Simulation summary

triclinic AlIn₂PAs₂ in P1, no. 1, Sn atom occupying an Al lattice site (Sn_Al) (next to 4 As), 1 of 4 replaced; r²SCAN; lattice parameter a: 4.245 Å; b-axis lattice constant: 7.238 Å; lattice parameter c: 11.08 Å; doped-site bond distance d_avg, averaged over the 4 nearest neighbours: 2.663 Å; relative variation of the volume per atom: 2.882 %
Co3Ni5Ge8 in Pm, In substituting for Ge (site 2 of 8), 1 in 16; r²SCAN; lattice parameter a: 7.982 Å; b-axis lattice constant: 3.372 Å; lattice parameter c: 7.964 Å; doped-site bond distance d_avg, averaged over the 8 nearest neighbours: 2.657 Å; relative variation of the volume per atom: 1.612 %
L21 AlCo₂Nb, Sb atom occupying a Nb lattice site (Sb_Nb), 1 of 8 replaced; r²SCAN; lattice parameter a: 5.938 Å; doped-site bond distance d_avg, averaged over the 8 nearest neighbours: 2.579 Å; relative variation of the volume per atom: 0.419 %
cubic Ni₂W₃N in P4₁32, no. 213, C atom occupying a N lattice site (C_N), 1 of 4 replaced; r²SCAN; lattice parameter a: 6.635 Å; doped-site bond distance d_avg, averaged over the 6 nearest neighbours: 2.086 Å; relative variation of the volume per atom: 0.458 %
orthorhombic W₂SSe₃ in Pmm2, no. 25, P atom occupying a Se lattice site (P_Se) (site 1 of 3), 1 of 12 replaced; r2SCAN+D3(BJ); lattice parameter a: 3.269 Å; b-axis lattice constant: 12.76 Å; lattice parameter c: 5.659 Å; doped-site bond distance d_avg, averaged over the 3 nearest neighbours: 2.391 Å; relative variation of the volume per atom: -1.114 %
monoclinic Sn₃F₈ in P2₁/c, no. 14, Ge atom occupying a Sn lattice site (Ge_Sn) (6-fold site), 1 of 12 replaced; r2SCAN+rVV10; lattice parameter a: 5.032 Å; b-axis lattice constant: 5.244 Å; lattice parameter c: 13.30 Å; doped-site bond distance d_avg, averaged over the 6 nearest neighbours: 1.809 Å; relative variation of the volume per atom: -1.409 %
Pt7ZnSi2 in I4/mmm; r²SCAN; lattice parameter a: 3.959 Å; lattice parameter c: 19.41 Å
tetragonal Nb₃Ti₂N₅ in I4/mmm, no. 139; r²SCAN; lattice parameter a: 3.068 Å; lattice parameter c: 21.82 Å; ρ: 7.190 g/cc; average distance from each atom to its closest neighbor: 2.142 Å; shortest nearest-neighbor distance: 2.087 Å
rhombohedral AlIrFeMn in R3m, no. 160, Zn atom occupying an Ir lattice site (Zn_Ir), 1 of 8 replaced; GGA-PBEsol (remark: doubtful); lattice parameter a: 4.113 Å; lattice parameter c: 10.08 Å; doped-site bond distance d_avg, averaged over the 8 nearest neighbours: 2.500 Å; relative variation of the volume per atom: -0.246 %
rhombohedral W₂Ba₃O₉ in R3̄c, no. 167, Rb atom occupying a Ba lattice site (Rb_Ba), 1 of 6 replaced; HSE; lattice parameter a: 10.26 Å; lattice parameter c: 14.47 Å; doped-site bond distance d_avg, averaged over the 12 nearest neighbours: 3.109 Å; relative variation of the volume per atom: 4.760 %
Sn3O4 in P21/c; HSE06+D3; lattice parameter a: 8.147 Å; b-axis lattice constant: 4.853 Å; lattice parameter c: 5.764 Å; conventional unit cell angle β: 94.48 degrees
Ca5As4P4 in C2/m; r²SCAN; lattice parameter a: 7.038 Å; b-axis lattice constant: 12.19 Å; lattice parameter c: 7.626 Å